DFT results

Task: estimate the RPBE//rev-vdW-DF2 result for an adlayer of Me-amd on Sc/Si-terminated ScSi(010) (axes c < a < b) (1.16 nm² cell, Me-amd: N,N'-dimethylacetamidinate) (remark: not checked against measurements; a forced packing, past saturation).
Answer: mean formation energy per adsorbate (4.3 per nm², against CH4(g), NH3(g) and H2(g)) 5.33 eV

Task: estimate the ωB97M-V//ωB97X-D3(BJ) result for the gas-phase dissociation GaH2(SiMe3)⁺ → GaH(SiMe3)⁺ + H (remark: not checked against measurements).
Answer: dissociation energy at 0 K 1.14 eV

Task: estimate the DD-PBE0 on HSE06 geometries result for the point defect W_Hf in monoclinic HfO2 [P21/c] (-2 charge state, S = 1, near-C1 symmetry) (remark: this charge is never the stable one).
Answer: net spin on all the Hf atoms 0.03 electrons, net spin on all the O atoms 0.42 electrons and net spin on all the W atoms 1.54 electrons

Task: estimate the r2SCAN result for an O atom (bonded to 3 In and 1 Zn; 3.56 Å from the defect) at an O vacancy holding one H (charge -1; as H on metal; the missing O was bonded to 2 In, 1 Ga and 1 Zn; nearest metals Zn at 1.8 Å, In at 1.8 Å, Zn at 2.5 Å, In at 2.7 Å and In at 3.5 Å) in amorphous phase of In-Ga-Zn-O with 4:1:1 cation stoichiometry (remark: not checked against measurements; a learned potential made the glass; it may ionize in a larger cell; metals trap two of the electrons, and in HSE06 such forms are almost never as stable as charge +1; without the cell's charged background, about 0.2 eV higher per unit of positive charge; with the core hole its sign may differ).
Answer: initial-state O 1s binding-energy shift (relative to its element's mean in the defect-free film) 0.38 eV and initial-state O 1s binding-energy shift (relative to the same atom without the defect) 0.20 eV

Q: What does r2SCAN on HSE06 geometries give for Al_Si–v_Si in c-Si (charge -2, spin 1/2, about C2h symmetry, nucleus: Si with 3 Si at 2.35 to 2.41 Å and 1 Al at 2.70 Å, 3.62 Å from the atom with the most spin, mean of 2 alike)?
A: The net spin on the atom (in its Voronoi cell) is -0.003 electrons.

Q: What does r2SCAN+rVV10 give for a C atom (in C3H8ClOSi; bonded to 3 H and C) of the adsorbed product of the step O-Si(nPr)Cl2* + H2O → O-Si(nPr)Cl(OH)* + HCl (earlier: Si(nPr)Cl3 binds at O-H and loses Cl as HCl) on low-cristobalite SiO2 (101) facet terminated by single silanols at 4.9/nm² (coverage = 0.61/nm2) (remark: the product may have lower forms)?
A: The bond length C-H is 1.09 Å, the bond length C-C is 1.52 Å and the height above the adsorbate-free surface's top heavy atom is 1.6 Å.

Task: estimate the r2SCAN+rVV10 result for a capacitor at V = 0 (film: wurtzite Al0.67Sc0.33N (0001), both electrodes: TaC (111) with Ta termination) (film thickness 8 cation planes, less abundant cation ordered in zigzag chains, rock-salt-structured TaC strained in-plane to match the film, atomically sharp interfaces, single-domain state) (remark: not checked against measurements).
Answer: out-of-plane strain in the film's middle (relative to the bulk at the same in-plane lattice) -0.9 % and mean out-of-plane polar cation-anion offset in the bulk 0.50 Å

Task: estimate the r2SCAN result for an O atom (bonded to 1 In, 2 Ga and 1 Zn; 3.44 Å from the defect) at interstitial H (charge +1; as a hydroxyl; nearest metals Zn at 2.2 Å, Ga at 2.4 Å, In at 2.7 Å, Ga at 2.8 Å and In at 2.9 Å) in InGaZnO4 in the amorphous state (remark: not checked against measurements; a learned potential made the glass; without the cell's charged background, about 0.2 eV higher per unit of positive charge; with the core hole its sign may differ).
Answer: initial-state O 1s binding-energy shift (relative to its element's mean in the defect-free film) 0.35 eV and initial-state O 1s binding-energy shift (relative to the same atom without the defect) 0.04 eV